{"formula": "Al7P2As5", "sg": "R3m, No. 160", "case": "Mg incorporated on the Al sublattice (site 7 of 7), substituted fraction x = 1/28", "xc": "DFT (r2SCAN)", "a-axis lattice constant [Å]": 3.974, "cell length c [Å]": 68.51, "average distance from the dopant site to its 4 nearest neighbors [Å]": 2.559, "change in average atomic volume [%]": 0.515}
{"formula": "Ca3PbF8", "sg": "Pm-3m, No. 221", "xc": "DFT-PBE", "a-axis lattice constant [Å]": 5.644}
{"formula": "Ge4H", "case": "freestanding sheet", "xc": "DFT-PBEsol", "a-axis lattice constant [Å]": 4.021, "distance between the outermost atomic planes [Å]": 13.63}
{"formula": "ordered Ga0.8Al0.2P", "sg": "Imm2, No. 44", "xc": "DFT-PBE", "a-axis lattice constant [Å]": 3.894, "cell parameter along the b axis [Å]": 19.46, "cell length c [Å]": 5.503, "mass per unit volume [g/cm³]": 3.669, "⟨dNN⟩ [Å]": 2.382, "minimum interatomic distance [Å]": 2.379}